Computed values

Q: What does PBEsol give for Cd2Mg3STe4 (R3m)?
A: The Debye temperature from elastic constants is 179.3 K.

Task: estimate the LDA result for NaBiF4 (P4/mmm).
Answer: Debye temperature from elastic constants 304.8 K

Q: What does SevenNet-l3i5 (machine-learned potential) give for Mg₂ScWO₆ (No. 12)?
A: The Debye temperature from elastic constants is 545.9 K.

Task: estimate the PBEsol result for MgHg2S3 (Immm).
Answer: Debye temperature from elastic constants 218.0 K

Q: What does PBEsol give for Sn₂AuI₇ (No. 2)?
A: The Debye temperature from elastic constants is 119.5 K.

Task: estimate the HSE06 result for In5AlN3P3 (P3m1).
Answer: Debye temperature from elastic constants 349.1 K

Q: What does PBEsol give for CoSe (No. 194)?
A: The Debye temperature from elastic constants is 338.4 K.

Task: estimate the LDA result for Sr₂AuSb (No. 38).
Answer: Debye temperature from elastic constants 199.1 K

Q: What does PBEsol give for Be₃Zn₅S₈ (No. 156)?
A: The Debye temperature from elastic constants is 429.0 K.

Task: estimate the HSE06 result for Sc₃Se₂Te₂ (No. 12).
Answer: Debye temperature from elastic constants 289.1 K

Task: estimate the MACE-MPA-0 (machine-learned potential) result for V2Cu3Pd3 (C222) (remark: not the ground state).
Answer: Debye temperature from elastic constants 378.7 K

Q: What does PBEsol give for CsLiSe (No. 129)?
A: The Debye temperature from elastic constants is 188.5 K.